First-principles data

We ran PBEsol on an ordered alloy formed by replacing 1 out of every 2 Al atoms with Sc in aluminum nitride in P6_3mc, No. 186 (wurtzite structure, neutral AlScN2 cell of symmetry P3m1, Sc fills whole (0001) planes, in tension along [0001], other stresses relaxed) and found that its σ_true (tension, ε = 15%) is 24.9 GPa, its σ_true (tension, ε = 17.5%) is 28.1 GPa, its σ_true (tension, ε = 20%) is 29.8 GPa, its σ_true (tension, ε = 21.2%) is 29.9 GPa, its σ_true (tension, ε = 22.5%) is 29.7 GPa and its σ_true (tension, ε = 25%) is 27.9 GPa.
We ran RPBE on an ordered alloy formed by replacing 1 out of every 8 Si atoms with Sn in silicon in Fd-3m, No. 227 (neutral Si7Sn cell of symmetry P-43m, in tension along [111], other stresses relaxed) and found that its σ_true (tension, ε = 15%) is 15.0 GPa, its σ_true (tension, ε = 17.5%) is 15.3 GPa and its σ_true (tension, ε = 20%) is 14.9 GPa.
When C in P63/mmc (graphitic structure, in tension along [2-1-10], other stresses relaxed) is calculated with rev-vdW-DF2, the σ_true (tension, ε = 1%) is 9.97 GPa, the σ_true (tension, ε = 2.5%) is 23.9 GPa, the σ_true (tension, ε = 5%) is 44.6 GPa, the σ_true (tension, ε = 7.5%) is 62.0 GPa, the σ_true (tension, ε = 10%) is 77.4 GPa and the σ_true (tension, ε = 12.5%) is 89.1 GPa.
We ran PBEsol on aluminum in Fm-3m, No. 225 (in tension along [210], other stresses relaxed) and found that its σ_true (tension, ε = 1%) is 0.79 GPa, its σ_true (tension, ε = 2.5%) is 1.88 GPa, its σ_true (tension, ε = 5%) is 3.47 GPa, its σ_true (tension, ε = 7.5%) is 4.58 GPa, its σ_true (tension, ε = 10%) is 5.24 GPa and its σ_true (tension, ε = 12.5%) is 5.51 GPa.
When Rh in Fm-3m (under a constant hydrostatic pressure of 4 GPa, in tension along [100], other stresses relaxed, stress and strain counted from the hydrostatic state) is calculated with RPBE (remark: past the first instability in r2SCAN), the σ_true (tension, ε = 27.5%) is 35.0 GPa, the σ_true (tension, ε = 30%) is 35.4 GPa, the σ_true (tension, ε = 32.5%) is 35.4 GPa, the σ_true (tension, ε = 35%) is 35.1 GPa and the σ_true (tension, ε = 37.5%) is 34.6 GPa.
When Cu in Fm-3m (in uniaxial strain normal to (110), lateral lattice held) is calculated with RPBE (remark: past the first instability in r2SCAN), the σ_true (tension, ε = 33%) is 17.1 GPa, the σ_true (tension, ε = 33.8%) is 17.1 GPa, the σ_true (tension, ε = 34.5%) is 17.1 GPa, the σ_true (tension, ε = 35.2%) is 17.1 GPa, the σ_true (tension, ε = 36%) is 17.2 GPa and the σ_true (tension, ε = 36.8%) is 17.2 GPa.
When Ir in Fm-3m (in tension along [221], other stresses relaxed) is calculated with RPBE, the σ_true (tension, ε = 1%) is 5.45 GPa, the σ_true (tension, ε = 2.5%) is 12.7 GPa and the σ_true (tension, ε = 5%) is 22.3 GPa.
We ran r2SCAN on titanium in P6_3/mmc, No. 194 (in tension along [0001], other stresses relaxed) (remark: in r2SCAN the structure is unstable, or nearly so, even before it's strained; sensitive to the electronic smearing) and found that its σ_true (tension, ε = 45%) is 25.5 GPa, its σ_true (tension, ε = 47.5%) is 25.2 GPa and its σ_true (tension, ε = 50%) is 24.9 GPa.
We ran r2SCAN on silicon carbide in P6_3mc, No. 186 (4H polytype, in tension along [10-10], other stresses relaxed) and found that its σ_true (tension, ε = 15%) is 52.3 GPa, its σ_true (tension, ε = 17.5%) is 53.5 GPa, its σ_true (tension, ε = 18.8%) is 53.0 GPa and its σ_true (tension, ε = 20%) is 50.8 GPa.
When gallium oxide in C2/m, No. 12 (β-gallia-type structure, axes b < c < a, β = 104°, in tension along [10-1], other stresses relaxed) is calculated with RPBE (remark: past the first instability in r2SCAN), the σ_true (tension, ε = 10%) is 4.19 GPa.
We ran PBEsol on indium phosphide in F-43m, No. 216 (under a constant hydrostatic pressure of 4 GPa, in tension along [100], other stresses relaxed, stress and strain counted from the hydrostatic state) and found that its σ_true (tension, ε = 1%) is 0.57 GPa, its σ_true (tension, ε = 2.5%) is 1.48 GPa, its σ_true (tension, ε = 5%) is 3.15 GPa, its σ_true (tension, ε = 7.5%) is 4.99 GPa, its σ_true (tension, ε = 10%) is 6.96 GPa and its σ_true (tension, ε = 12.5%) is 9.02 GPa.
When tungsten in Im-3m, No. 229 (in tension along [111], other stresses relaxed) is calculated with r2SCAN, the σ_true (tension, ε = 30%) is 41.1 GPa.